Ca₂SSe (No. 166), biaxial ε∥ = -0.75%, (0001) plane by rSCAN → cell volume per atom 24.3 Å³ per atom